First-principles data

DFT-r2SCAN predicts that an O atom (bonded to 2 In and 1 Ga; to 2 In and 2 Ga without the defect; 2.76 Å from the defect) at an O vacancy (charge 0; the missing O was bonded to 1 In, 1 Ga and 1 Zn; nearest metals Zn at 1.6 Å, Ga at 1.6 Å, In at 2.2 Å, Ga at 3.2 Å and Ga at 3.7 Å) in amorphous phase of In-Ga-Zn-O with 3:2:1 cation stoichiometry (remark: such values missed their lab check; a learned potential made the glass) has a ¹⁷O C_Q of -3.39 MHz and a η (EFG) of 0.70. LAK on r2SCAN geometries predicts that an O atom (bonded to 1 In and 3 Zn at 2.04 to 2.14 Å) in amorphous In-Zn oxide (In:Zn = 1:1) (defect-free, quenched sample 6) (remark: such values missed their lab check; a learned potential made the glass) has a ¹⁷O C_Q of -2.32 MHz. HSE06 on r2SCAN geometries predicts that an O atom (bonded to 2 Ga and 1 Zn; 3.21 Å from the defect) at interstitial H (charge -1; as a hydroxyl; nearest metals Ga at 2.4 Å, Ga at 2.5 Å, In at 2.5 Å, Ga at 3.3 Å and Ga at 3.5 Å) in amorphous phase of In-Ga-Zn-O with 1:4:1 cation stoichiometry (remark: such values missed their lab check; a learned potential made the glass; the structure isn't a minimum in HSE06; metals trap two of the electrons, and in HSE06 such forms are almost never as stable as charge +1; includes a lasting rearrangement of the glass) has a ¹⁷O C_Q of 3.13 MHz. HSE06 on r2SCAN geometries gives an O atom (bonded to 2 Ga and 1 Zn; 2.53 Å from the defect) at an O vacancy holding two H (charge 0; as two H on metals; the missing O was bonded to 3 Ga; nearest metals Ga at 1.8 Å, Ga at 2.1 Å, Ga at 2.2 Å, Ga at 3.1 Å and Zn at 3.4 Å) in a-GaZnO (Ga:Zn = 5:1) (remark: such values missed their lab check; a learned potential made the glass) a ¹⁷O C_Q of 5.49 MHz. DFT-r2SCAN gives an O atom (bonded to 3 In and 1 Zn; 3.16 Å from the defect) at an O vacancy holding two H (charge 0; as two H on metals; the missing O was bonded to 1 In and 2 Zn; nearest metals Zn at 2.0 Å, In at 2.1 Å, Zn at 2.3 Å, In at 3.4 Å and In at 3.4 Å) in amorphous In-Zn oxide (In:Zn = 2:1) (remark: such values missed their lab check; a learned potential made the glass) a ¹⁷O C_Q of 3.01 MHz and a η (EFG) of 0.66. HSE06 on r2SCAN geometries predicts that an O atom (bonded to 2 Ga and 1 Zn; 3.75 Å from the defect) at an O vacancy (charge +2; the missing O was bonded to 1 Ga and 2 Zn; nearest metals Zn at 2.5 Å, Zn at 2.5 Å, Ga at 2.8 Å, Ga at 3.1 Å and Ga at 3.4 Å) in a-GaZnO (Ga:Zn = 1:1) (remark: such values missed their lab check; a learned potential made the glass; includes a lasting rearrangement of the glass) has a ¹⁷O C_Q of 6.28 MHz. HSE06 on r2SCAN geometries gives an O atom (bonded to 3 In; to 2 In and 1 Ga without the defect; 3.82 Å from the defect) at interstitial H (charge +1; as a hydroxyl; nearest metals In at 2.5 Å, In at 2.6 Å, In at 2.6 Å, In at 2.8 Å and In at 3.1 Å) in amorphous phase of In-Ga-Zn-O with 10:1:1 cation stoichiometry (remark: such values missed their lab check; a learned potential made the glass; includes a lasting rearrangement of the glass) a ¹⁷O C_Q of -5.49 MHz. LAK on r2SCAN geometries predicts that an O atom (neighbours Ga at 1.91 Å (which has 5 O), In at 2.04 Å (5 O), In at 2.07 Å (5 O); 3.92 Å from the defect) at an O vacancy (charge +2; the missing O was bonded to 3 In and 1 Ga; nearest metals Ga at 1.8 Å, In at 2.1 Å, In at 2.1 Å, In at 2.6 Å and Ga at 3.8 Å) in a-InGaO (In:Ga = 2:1) (remark: such values missed their lab check; a learned potential made the glass; includes a lasting rearrangement of the glass) has a ¹⁷O C_Q of 4.67 MHz and a η (EFG) of 0.80. HSE06 on r2SCAN geometries predicts that an O atom (bonded to 2 Ga and 1 Zn; 2.96 Å from the defect) at an O vacancy holding one H (charge +1; as H on metal; the missing O was bonded to 3 Ga; nearest metals Ga at 1.8 Å, Ga at 1.8 Å, Ga at 3.3 Å, Ga at 3.4 Å and Ga at 3.4 Å) in amorphous phase of In-Ga-Zn-O with 1:3:2 cation stoichiometry (remark: such values missed their lab check; a learned potential made the glass) has a ¹⁷O C_Q of 5.95 MHz. HSE06 on r2SCAN geometries gives an O atom (bonded to 2 Ga and 1 Zn; 3.09 Å from the defect) at an O vacancy (charge 0; the missing O was bonded to 2 Ga and 1 Zn; nearest metals Ga at 1.4 Å, Ga at 1.7 Å, Zn at 2.3 Å, Ga at 3.1 Å and Ga at 3.1 Å) in a-GaZnO (Ga:Zn = 2:1) (remark: such values missed their lab check; a learned potential made the glass) a ¹⁷O C_Q of 5.54 MHz. DFT-r2SCAN gives an O atom (bonded to 1 Ga and 2 Zn; 3.77 Å from the defect) at interstitial H (charge -1; as a hydroxyl; nearest metals Zn at 2.2 Å, Zn at 2.4 Å, Zn at 2.4 Å, Zn at 2.4 Å and Zn at 2.8 Å) in a-GaZnO (Ga:Zn = 1:5) (remark: such values missed their lab check; a learned potential made the glass; it may ionize in a larger cell; metals trap two of the electrons, and in HSE06 such forms are almost never as stable as charge +1; includes a lasting rearrangement of the glass) a ¹⁷O C_Q of 5.50 MHz and a η (EFG) of 0.36. HSE06 on r2SCAN geometries predicts that an O atom (bonded to 1 In and 3 Zn; 3.24 Å from the defect) at an O vacancy with one H 3.9 Å away (charge -1; as H on metal; the missing O was bonded to 1 In and 3 Zn; the metals nearest to the vacant site are In at 1.7 Å, Zn at 1.8 Å, In at 2.4 Å, In at 2.5 Å and Zn at 3.2 Å) in a-InZnO (In:Zn = 1:2) (remark: such values missed their lab check; a learned potential made the glass; it may ionize in a larger cell; metals trap two of the electrons, and in HSE06 such forms are almost never as stable as charge +1; includes a lasting rearrangement of the glass) has a ¹⁷O C_Q of -3.44 MHz.